Calculated properties

vapor-phase conversion of MoCl4 and Al(C2H5)3 into Mo(C2H5)Cl3 and Al(C2H5)2Cl by exchange of ligands by PBE0-D3(BJ)//ωB97X-D3(BJ) (ωB97X-V for some structures) (remark: not checked against measurements; a far lower saddle may exist) => TS enthalpy at 298 K vs. separated reactants (triplet path, step 2 of 2) -109.7 kJ/mol
W substituting for Al at the coincidence interface of RuAl(110) with O-terminated α-quartz SiO2(0001), one solute atom per 1.26 nm², matched at 10:6 surface cells, rotated by 0°, SiO2 strained by 1.1% and -1% by GGA-PBEsol (remark: not checked against measurements; an idealized interface, with no sites tried inside the SiO2; the partner has distorted; the interface was relaxed in a higher electronic state) => minimum segregation energy over all sites, relative to a substitutional site in bulk RuAl (negative if bound) 0.62 eV
monoclinic HfO2, space group P21/c, with Ba on 3.12% and Mo on 3.12% of cation sites, unstressed, disorder represented by a single Hf30BaMoO64 quasirandom cell by r2SCAN+rVV10 (remark: not checked against measurements) => one third of the trace of the optical dielectric tensor 4.76
alpha-Al2O3 (space group R-3c), Ca on Al's site next to a vacancy of O, in its lowest form at each charge by HSE (remark: not checked against measurements) => relaxation volume (charge state +1, electron reservoir at the VBM) 9.6 Å^3, relaxation volume of the defect with charge +1, electron chemical potential at the CBM 17.8 Å^3, formation energy shift per percent of tensile biaxial (001) strain, q = +1, at EF = EV -216 meV/%, strain derivative of the defect formation energy for uniaxial stress along [100] (tensile strain positive), charge state +1, EF at the VBM, minimum over defect orientations -116 meV/%, maximum strain derivative of the defect formation energy over orientations, uniaxial tension along [100], charge state +1, Fermi level at the VBM -15 meV/%